gas-phase reaction As(NMe2)3 → AsH(NMe2)2 + MeN=CH2 by ωB97M(2)//PBE0-D3(BJ) (remark: not checked against measurements) → activation enthalpy at 298 K (one step) 323.9 kJ/mol
gas-phase reaction Ti(OiPr)4 + NH3 → Ti(NH2)(OiPr)3 + iPrOH by transition-state theory on ωB97M-V//PBE0-D3(BJ) (remark: not checked against measurements; the saddle lies below the separated products; the barrier from the reactants' complex may be much higher) → log10 of the rate per molecule in s⁻¹ under 100 Pa of the co-reactant (200 °C) -4.3, log10 of the rate per molecule in s⁻¹ under 100 Pa of the co-reactant (300 °C) -3.1, log10 of the rate per molecule in s⁻¹ under 100 Pa of the co-reactant (400 °C) -2.3
bare Au(111), ordered monolayer of the thiol C12H26S (R-SH → RS* + ½ H2, R = dodecyl) by rev-vdW-DF2 (remark: this kind of calculation missed its lab check; without the metal adatoms that real thiolates bind; without the herringbone reconstruction) → packing density with the lowest energy per molecule (out of 3.92, 4.58 and 5.49) 4.58 molecules/nm²
amorphous phase of In-Ga-Zn-O with 2:1:2 cation stoichiometry, In atom (bonded to 5 O at 2.03 to 2.23 Å), defect-free quenched configuration #4 by LAK on r²SCAN geometries (remark: such values missed their lab check, which had only other elements; a learned potential made the glass) → quadrupole coupling C_Q of ¹¹⁵In -159 MHz